According to revPBE, the B2 RuTi (110) surface (film thickness 8.7 Å) has a DOS near E_F (about ±0.2 eV) of 0.735 states/eV per atom.
According to LDA, CoNiSi2 (space group P21) has a DOS near E_F (about ±0.2 eV) of 0.401 states/eV per atom.
According to r²SCAN+rVV10, the (001) surface of NiB (space group Cmcm) (8.9 Å film) has a DOS near E_F (about ±0.2 eV) of 0.288 states/eV per atom.
According to PBEsol, the (100) surface of Nb2WRuN3 (space group Imm2) (10.5 Å film) has a DOS near E_F (about ±0.2 eV) of 0.493 states/eV per atom.